Calculated properties

The reaction C-C + HBr → C-Br + H-C of one molecule with one C-C bond in C₉₆H₅₄ model of a-C:H at 36 at% H (one 1.55 Å bond taken for a low-energy product, attacked C (1 H and 2 C neighbours) and leaving C (1 H and 3 C neighbours at 103°, 114° and 117° to the bond)) was studied in r2SCAN on r2SCAN+rVV10 geometries (remark: the same calculation in r2SCAN+rVV10 missed its lab check on reaction energies; the glass is a bond-switching model; the molecule splits at another bond first), where its ΔEr with respect to the isolated gas molecule and the empty glass host (exothermic if < 0) equals 0.38 eV. Within rev-vdW-DF2 on r2SCAN+rVV10 geometries, the reaction Se-Se + H2S → Se-SH + H-Se of one molecule with one Se-Se bond in a-GeSe₂ (arithmetic mean across 3 typical bonds) (remark: the same calculation in r2SCAN+rVV10 missed its lab check on reaction energies; a learned potential made the glass; many such bonds gave no path) is found to have a ΔEr with respect to the isolated gas molecule and the empty glass host (exothermic if < 0) of 0.18 eV. Within RPBE//rev-vdW-DF2, the reaction Al(N(CH3)2)2(hfac)* → Al(N(CH3)2)(hfac)* + N(CH3)2* on Al/Cu-terminated η2-CuAl(001) (axes b < c < a) (hfac: hexafluoroacetylacetonate) (remark: this method puts whole depositions too far uphill) is found to have a ΔE_rxn (species adsorbed separately) of -0.24 eV. the reaction Hf(CpH)(NH2)Cl* → Hf(CpH)Cl* + NH2* on Hf/N-terminated HfN(100) was studied in optB88-vdW//rev-vdW-DF2 (remark: this method puts whole depositions too far uphill), where its ΔE_rxn (species adsorbed separately) equals 0.83 eV. CH₃NCCH₂* → CH₃N* + CH₂C* on Al-terminated Ni₂Al₃(101̄1) was studied in r2SCAN+rVV10//rev-vdW-DF2 (remark: not checked against measurements), where its ΔE_rxn (species adsorbed separately) equals -0.70 eV. Within rev-vdW-DF2, the reaction AlH(CH3)2* → Al(CH3)2* + H* on Al-terminated Al3Ti(110) precovered with 15.0 F per nm² (1.4 nm² cell) (remark: this method puts whole depositions too far uphill; the surface itself rearranges; an adsorbed state may be short-lived; the layer has a lower arrangement that the search missed; may include a further rebuilding of the surface) is found to have a ΔE_rxn (species adsorbed separately) of -1.35 eV. the reaction AlH(acac)* → AlH* + acac* on Al-terminated NiAl(100) (acac: acetylacetonate) was studied in optB88-vdW//rev-vdW-DF2 (remark: this method puts whole depositions too far uphill), where its ΔE_rxn (species adsorbed separately) equals -0.17 eV. CH₃CH₂OH* → CH₂CH₂OH* + H* on Ru(0001) precovered with 9.8 O/nm² (periodic surface cell of 1.02 square nanometres) was studied in r2SCAN+rVV10//rev-vdW-DF2 (remark: not checked against measurements), where its ΔE_rxn (species adsorbed separately) equals 0.58 eV. Within RPBE//r2SCAN+rVV10, the reaction NH2(g) + H* → NH3(g) (abstraction by a radical) at a surface Si atom on 3C-SiC(001)-2×1:H (1.52 nm² simulation cell) (remark: not checked against measurements) is found to have an energy of reaction between isolated reactants and isolated products of -1.22 eV, an E_rxn with the gaseous product still adsorbed, relative to the separated reactants of -1.19 eV and an energy cost of desorbing the gaseous product from the surface of -0.03 eV. Within r2SCAN+rVV10//rev-vdW-DF2, the reaction Al(CH3CH(CH2)CH3)(acac)* → Al(CH3CH(CH2)CH3)* + acac* on Al/Cu-terminated θ-CuAl2(101) (acac: acetylacetonate) (remark: this method puts whole depositions too far uphill) is found to have a ΔE_rxn (species adsorbed separately) of 0.69 eV. Ru(CH₃CH(CH₂)CH₃)F₄(ad) → RuF₄(ad) + CH₃CH(CH₂)CH₃(ad) on RuAl(110) (Al/Ru termination) was studied in rev-vdW-DF2 (remark: this method puts whole depositions too far uphill), where its ΔE_rxn (species adsorbed separately) equals -0.56 eV. The ligand transfer F* + BCl3 → Cl* + BFCl2, which hands Cl to a top Sc atom (originally bonded to 5 F; already with 2 Cl in place of as many F) on fivefold-coordinated site on ScF₃(100) (in-plane supercell area: 1.62 nm2) was studied in ωB97M-V//r2SCAN+rVV10 (remark: not checked against measurements; other bonds change too), where its E_rxn, isolated reactants to isolated products equals -0.70 eV, its energy change from the separated reactants to the products as adsorbed, desorption not included equals -2.03 eV and its desorption energy of the gaseous reaction product equals 1.33 eV. Within optB88-vdW//rev-vdW-DF2, *CH₂CHCH + *O → *CHCHCH + *OH on Ir(100) (remark: not checked against measurements) is found to have a ΔE_rxn (species adsorbed separately) of -0.60 eV. Within r2SCAN+rVV10, the reaction Zn-O + H2S → Zn-SH + H-O of one molecule with one Zn-O bond in a-InGaZnO₄ (arithmetic mean across 3 typical bonds) (remark: this method missed its lab check on reaction energies; a learned potential made the glass; the search is unsure in glasses with a metal; many such bonds gave no path; at some sites it includes a lasting rearrangement of the glass) is found to have a ΔEr with respect to the isolated gas molecule and the empty glass host (exothermic if < 0) of 1.45 eV. The etch step *Ga + *OH + HF(g) + HF(g) → *Ga-F + HF(g) + H2O(g) (HF turning OH into H2O, with a second HF as the proton's relay) on GaN(0001) with every outermost Ga singly capped (OH:H₂O = 3:1) (in-plane supercell area: 1.05 nm2) was studied in HSE06-D3(BJ)//r2SCAN+rVV10 (remark: not checked against measurements; the polar slab has an unscreened field; the surface is metastable, as it has a lower form), where its E_rxn, isolated reactants to isolated products equals -0.25 eV, its reaction energy from the separated reactants to the separated products, at the best site found equals -0.32 eV, its energy change from the separated reactants to the products as adsorbed, desorption not included equals -1.08 eV and its desorption energy (E_des) of both product molecules equals 0.83 eV. Within optB88-vdW//rev-vdW-DF2, the reaction Hf(N(CH3)2)3(Cp)* → Hf(CH3NCH2)(N(CH3)2)2(Cp)* + H* on Si-terminated HfSi(210) (axes b < c < a) (remark: this method puts whole depositions too far uphill) is found to have a ΔE_rxn (species adsorbed separately) of -0.33 eV. The reaction OH* + H* → H2O(g) (recombinative desorption) at an adatom and the nearest rest atom (N-H and Al-OH) on otherwise H-terminated AlN(0001)-(2×2) with N adatoms (1.00 nm² simulation cell) was studied in r2SCAN+rVV10 (remark: not checked against measurements; other bonds change too), where its ΔE to the non-interacting products (reaction energy) equals 4.33 eV, its energy of reaction to the adsorbed products (desorption not included) equals 1.67 eV and its energy cost of desorbing the gaseous product from the surface equals 2.66 eV. Within RPBE//rev-vdW-DF2, the reaction Pt(MeCp)* + O* → Pt(cyclo[C(CH2)CHCHCHCH])* + OH* on Pt(111) (remark: this method puts whole depositions too far uphill; an adsorbate's ring lies on the surface, and has nearly left its metal) is found to have a ΔE_rxn (species adsorbed separately) of 0.73 eV. The reaction Ge-Ge + CH3OH → Ge-OCH3 + H-Ge of one molecule with one Ge-Ge bond in amorphous GeSe (mean over 3 typical bonds) was studied in rev-vdW-DF2 on r2SCAN+rVV10 geometries (remark: the same calculation in r2SCAN+rVV10 missed its lab check on reaction energies; a learned potential made the glass; many such bonds gave no path; at some sites the attacked bond doesn't fully break; at some sites it includes a lasting rearrangement of the glass), where its ΔEr with respect to the isolated gas molecule and the empty glass host (exothermic if < 0) equals 1.28 eV. Ta(CH₃O)₅(NH₃)* isomerization to Ta(CH₃OH)(CH₃O)₄(NH₂)* on ε-TaN(101̄1) (N termination) was studied in r2SCAN+rVV10//rev-vdW-DF2 (remark: this method puts whole depositions too far uphill), where its ΔE_rxn (species adsorbed separately) equals 0.60 eV. the reaction Ti(N(CH3)2)2(Cp)* → Ti(N(CH3)2)2* + (Cp)* on Si/Ti-terminated C54-TiSi2(131) (axes a < b < c) was studied in RPBE//rev-vdW-DF2 (remark: this method puts whole depositions too far uphill), where its ΔE_rxn (species adsorbed separately) equals -0.89 eV. loss of F from adsorbed Al(CH₃CH(CH₂)CH₃)F to the Al-terminated (110) surface of D023 ZrAl₃, leaving Al(CH₃CH(CH₂)CH₃)* was studied in r2SCAN+rVV10//rev-vdW-DF2 (remark: this method puts whole depositions too far uphill), where its ΔE_rxn (species adsorbed separately) equals 0.24 eV. Within RPBE//r2SCAN+rVV10, the etch step (*N)2(*NH)Si(OCH3) + HCl(g) → (*N)2(*NH)SiCl + CH3OH(g) (HCl replacing OCH3) on β-Si₃N₄(0001) surface with 6.0 NH₂ groups and 6.0 NH groups per nm² (lateral cell size: 1.50 nm²) (remark: not checked against measurements) is found to have an E(separated products) − E(separated reactants) of -0.20 eV, an energy of reaction from infinitely separated reactants to surface-bound products prior to desorption of -0.20 eV and an energy required to desorb the volatile reaction product of 0.00 eV. the elementary reaction cyclo[CH₂CH₂CH₂CHCH]_ads → cyclo[CH₂CH₂CHCHCH]_ads + H_ads over Si-terminated ZrSi₂(021) (axis setting c < a < b) was studied in optB88-vdW//rev-vdW-DF2 (remark: not checked against measurements), where its ΔE_rxn (species adsorbed separately) equals 0.02 eV.